Simulation summary

| formula | symmetry | system | theory | result |
|---|---|---|---|---|
| Pd3NaO4 | Pm-3n | - | r²SCAN | net spin moment 0.00 μ_B/atom |
| YBi3O6 | R-3 | - | r²SCAN | single-particle level of the hole polaron measured from the VBM 1.37 eV; hole self-trapping energy 0.539 eV |
| FeAl | P4/mmm | (110) surface | RPBE | RPBE ΔE_ads(*N) -0.15 eV |
| Pt3NaB(10-12) surface | P6/mmm | - | r²SCAN | work function φ 4.35 eV |
| LiCaAlF6 | P-31c | - | r²SCAN+rVV10 | net spin moment 0.00 μ_B/atom |
| TaGe | Immm | - | r²SCAN | crystal density 12.13 g cm⁻³; energy relative to competing phases 89 meV/atom; E_coh 6.16 eV/atom; DOS at the Fermi level 0.21 per eV per atom |
| CuAg2PS4 | I-4 | - | r²SCAN | net spin moment 0.00 μ_B/atom |
| Ba15Cu32SnO32 | I-4m2 | (103) surface | r²SCAN | E_surf 0.69 J/m2 |
| Ni4Co2U3 | P-1 | - | r²SCAN | enthalpy of formation -0.17 eV/atom |
| CrB-type ScSi | Cmcm | (010) surface | r²SCAN | work function φ 2.57 eV |
| RbUI6 | R-3 | - | r²SCAN+rVV10 | crystal density 5.14 g cm⁻³; energy relative to competing phases -5 meV/atom; E_coh 3.08 eV/atom |
| Pb23TiSn8Te32 | Cm | - | r²SCAN+rVV10 | K_0 39 GPa |